Computed values

Ca₂BiO₂(AsO₄) in Cmc2₁
functional: r2SCAN meta-GGA
dominant Raman mode frequency: 813 cm^-1
percentage of the total Raman spectral area in the strongest line: 18
Raman efficiency of the strongest peak: 99 ×10⁻⁹ per cm per sr
Raman efficiency summed over all modes: 550 ×10⁻⁹ per cm per sr
average electronic dielectric constant: 3.54

ordered CdSe₀.₅S₀.₅ in P-4m2
functional: r²SCAN+rVV10 and r²SCAN
dominant Raman mode frequency: 145 cm^-1
percentage of the total Raman spectral area in the strongest line: 32
Raman efficiency of the strongest peak: 80 ×10⁻⁹ per cm per sr
Raman efficiency summed over all modes: 250 ×10⁻⁹ per cm per sr
average electronic dielectric constant: 6.00

PON (phosphorus oxynitride) in I2₁2₁2₁
functional: r2SCAN meta-GGA
dominant Raman mode frequency: 465 cm^-1
percentage of the total Raman spectral area in the strongest line: 72
Raman efficiency of the strongest peak: 180 ×10⁻⁹ per cm per sr
Raman efficiency summed over all modes: 250 ×10⁻⁹ per cm per sr
average electronic dielectric constant: 3.04

ZrGeO4 in I41/amd
functional: r2SCAN meta-GGA
dominant Raman mode frequency: 379 cm^-1
percentage of the total Raman spectral area in the strongest line: 26
Raman efficiency of the strongest peak: 160 ×10⁻⁹ per cm per sr
Raman efficiency summed over all modes: 610 ×10⁻⁹ per cm per sr
average electronic dielectric constant: 4.16

BaSrGa4O8 in Imm2
functional: r2SCAN meta-GGA
dominant Raman mode frequency: 506 cm^-1
percentage of the total Raman spectral area in the strongest line: 40
Raman efficiency of the strongest peak: 76 ×10⁻⁹ per cm per sr
Raman efficiency summed over all modes: 190 ×10⁻⁹ per cm per sr
average electronic dielectric constant: 3.26

ZnS (zinc sulphide) in P3m1
functional: r2SCAN meta-GGA
dominant Raman mode frequency: 273 cm^-1
percentage of the total Raman spectral area in the strongest line: 36
Raman efficiency of the strongest peak: 13 ×10⁻⁹ per cm per sr
Raman efficiency summed over all modes: 37 ×10⁻⁹ per cm per sr
average electronic dielectric constant: 5.42
lab value: ZnS (zincblende, F-43m): electronic permittivity 5

MgGa₂O₄ (magnesium gallate) in R3m
functional: r2SCAN meta-GGA
dominant Raman mode frequency: 685 cm^-1
percentage of the total Raman spectral area in the strongest line: 29
Raman efficiency of the strongest peak: 17 ×10⁻⁹ per cm per sr
Raman efficiency summed over all modes: 59 ×10⁻⁹ per cm per sr
average electronic dielectric constant: 3.56

wurtzite-derived Zn₃WN₄
functional: r2SCAN meta-GGA
dominant Raman mode frequency: 889 cm^-1
percentage of the total Raman spectral area in the strongest line: 72
Raman efficiency of the strongest peak: 1400 ×10⁻⁹ per cm per sr
Raman efficiency summed over all modes: 1900 ×10⁻⁹ per cm per sr
average electronic dielectric constant: 6.33

rhombohedral cesium germanium triiodide
functional: r²SCAN+rVV10 and r²SCAN
dominant Raman mode frequency: 111 cm^-1
percentage of the total Raman spectral area in the strongest line: 76
Raman efficiency of the strongest peak: 140000 ×10⁻⁹ per cm per sr
Raman efficiency summed over all modes: 190000 ×10⁻⁹ per cm per sr
average electronic dielectric constant: 6.81

half-Heusler ScPtSb in F-43m
functional: r2SCAN meta-GGA
dominant Raman mode frequency: 154 cm^-1
percentage of the total Raman spectral area in the strongest line: 95
Raman efficiency of the strongest peak: 18000 ×10⁻⁹ per cm per sr
Raman efficiency summed over all modes: 19000 ×10⁻⁹ per cm per sr
average electronic dielectric constant: 15.99

benitoite-type BaTiGe₃O₉
functional: r2SCAN meta-GGA
dominant Raman mode frequency: 503 cm^-1
percentage of the total Raman spectral area in the strongest line: 24
Raman efficiency of the strongest peak: 120 ×10⁻⁹ per cm per sr
Raman efficiency summed over all modes: 510 ×10⁻⁹ per cm per sr
average electronic dielectric constant: 3.42

Mg4B6O13 in I-43m
functional: r2SCAN meta-GGA
dominant Raman mode frequency: 466 cm^-1
percentage of the total Raman spectral area in the strongest line: 29
Raman efficiency of the strongest peak: 3.6 ×10⁻⁹ per cm per sr
Raman efficiency summed over all modes: 12 ×10⁻⁹ per cm per sr
average electronic dielectric constant: 2.71

Zr(PO₄)F in C2/c
functional: r2SCAN meta-GGA
dominant Raman mode frequency: 1013 cm^-1
percentage of the total Raman spectral area in the strongest line: 29
Raman efficiency of the strongest peak: 76 ×10⁻⁹ per cm per sr
Raman efficiency summed over all modes: 260 ×10⁻⁹ per cm per sr
average electronic dielectric constant: 2.94

LiMg(NH₃)₂(BH₄)₃ in P6₃/m
functional: r2SCAN meta-GGA
dominant Raman mode frequency: 2404 cm^-1
percentage of the total Raman spectral area in the strongest line: 23
Raman efficiency of the strongest peak: 140 ×10⁻⁹ per cm per sr
Raman efficiency summed over all modes: 590 ×10⁻⁹ per cm per sr
average electronic dielectric constant: 2.43

shimazakiite-4O (calcium pyroborate)
functional: r2SCAN meta-GGA
dominant Raman mode frequency: 824 cm^-1
percentage of the total Raman spectral area in the strongest line: 17
Raman efficiency of the strongest peak: 13 ×10⁻⁹ per cm per sr
Raman efficiency summed over all modes: 75 ×10⁻⁹ per cm per sr
average electronic dielectric constant: 2.77

Zn₃ScAlO₆ in R3m
functional: r2SCAN meta-GGA
dominant Raman mode frequency: 385 cm^-1
percentage of the total Raman spectral area in the strongest line: 64
Raman efficiency of the strongest peak: 56 ×10⁻⁹ per cm per sr
Raman efficiency summed over all modes: 87 ×10⁻⁹ per cm per sr
average electronic dielectric constant: 3.82

SiSeS in Ima2
functional: r²SCAN+rVV10 and r²SCAN
dominant Raman mode frequency: 321 cm^-1
percentage of the total Raman spectral area in the strongest line: 47
Raman efficiency of the strongest peak: 1000 ×10⁻⁹ per cm per sr
Raman efficiency summed over all modes: 2100 ×10⁻⁹ per cm per sr
average electronic dielectric constant: 4.32

ZnAs₂O₄ (zinc metaarsenite) in P2₁/c
functional: r²SCAN+rVV10 and r²SCAN
dominant Raman mode frequency: 462 cm^-1
percentage of the total Raman spectral area in the strongest line: 39
Raman efficiency of the strongest peak: 470 ×10⁻⁹ per cm per sr
Raman efficiency summed over all modes: 1200 ×10⁻⁹ per cm per sr
average electronic dielectric constant: 3.83

B₃AsO₆ in C2
functional: r2SCAN meta-GGA
dominant Raman mode frequency: 614 cm^-1
percentage of the total Raman spectral area in the strongest line: 25
Raman efficiency of the strongest peak: 77 ×10⁻⁹ per cm per sr
Raman efficiency summed over all modes: 310 ×10⁻⁹ per cm per sr
average electronic dielectric constant: 3.06

CsTlBr4 in P212121
functional: r²SCAN+rVV10 and r²SCAN
dominant Raman mode frequency: 172 cm^-1
percentage of the total Raman spectral area in the strongest line: 43
Raman efficiency of the strongest peak: 2100 ×10⁻⁹ per cm per sr
Raman efficiency summed over all modes: 4900 ×10⁻⁹ per cm per sr
average electronic dielectric constant: 3.57

BaZrO₃ (BZO) in I4/mcm
functional: r2SCAN meta-GGA
dominant Raman mode frequency: 101 cm^-1
percentage of the total Raman spectral area in the strongest line: 30
Raman efficiency of the strongest peak: 1.4 ×10⁻⁹ per cm per sr
Raman efficiency summed over all modes: 4.7 ×10⁻⁹ per cm per sr
average electronic dielectric constant: 4.48
lab value: BaZrO3 (Pm-3m): electronic permittivity 4

SrTa2O6 in P4/mmm
functional: r2SCAN meta-GGA
dominant Raman mode frequency: 64 cm^-1
percentage of the total Raman spectral area in the strongest line: 66
Raman efficiency of the strongest peak: 650 ×10⁻⁹ per cm per sr
Raman efficiency summed over all modes: 980 ×10⁻⁹ per cm per sr
average electronic dielectric constant: 4.71

Ba4SbPO in I4mm
functional: r²SCAN+rVV10 and r²SCAN
dominant Raman mode frequency: 79 cm^-1
percentage of the total Raman spectral area in the strongest line: 35
Raman efficiency of the strongest peak: 830 ×10⁻⁹ per cm per sr
Raman efficiency summed over all modes: 2400 ×10⁻⁹ per cm per sr
average electronic dielectric constant: 7.56

BaGaH₅ in P2₁
functional: r2SCAN meta-GGA
dominant Raman mode frequency: 1871 cm^-1
percentage of the total Raman spectral area in the strongest line: 25
Raman efficiency of the strongest peak: 430 ×10⁻⁹ per cm per sr
Raman efficiency summed over all modes: 1800 ×10⁻⁹ per cm per sr
average electronic dielectric constant: 3.71